transition-state theory on r²SCAN+rVV10 gives the reaction [CH3S]* + Mo(CO)6 → [CH3S]Mo(CO)5* + CO at a full inhibitor layer of methanethiol (bound by MeSH → CH3S* + ½ H2; 7.8 per nm²), less one molecule per cell, on bare Mo(110) (1.54 nm² cell, gas at 10 Pa) (remark: not checked against measurements; an upper limit; from a constrained structure, not a true saddle; the top may be a constrained point on the way into the layer; with estimated vibrations) a Arrhenius activation energy of the reaction from the adsorbed state (250 °C) of 0.91 eV, a log10 of the prefactor of the reaction from the adsorbed state in s⁻¹ (250 °C) of 9.0, a log10 of the rate constant of the reaction from the adsorbed state in s⁻¹ (250 °C) of 0.2, a log10 of the reverse rate constant in s⁻¹ (250 °C) of 6.6 and a log10 of the reaction probability per collision (250 °C) of -12.6.